Simulation summary

When Ba3RhC3N3 (P6_3/m) (-1.6% uniaxial strain along [11-20]) is calculated with r²SCAN, the orientationally averaged effective hole mass (harmonic average) is 1.395 m_e, the strain energy per atom is 1.136 meV atom⁻¹ and the stress along the uniaxial loading direction (positive for tension) is -0.939 GPa.
We ran GLLB-SC on Ge3Cl2Br4 (P-3m1) (+1.2% biaxial strain in the (0001) plane) (remark: doubtful) and found that its orientationally averaged effective hole mass (harmonic average) is 1.305 m_e.
We ran GGA-PBEsol on Mg3Cd2HgTe6 (Cm) and found that its orientationally averaged effective hole mass (harmonic average) is 0.267 m_e.
When 2H-WTe2 (P63/mmc) (at 2 GPa) is calculated with LAK, the orientationally averaged effective hole mass (harmonic average) is 0.433 m_e and the median photon energy of the optical transitions is 3.778 eV.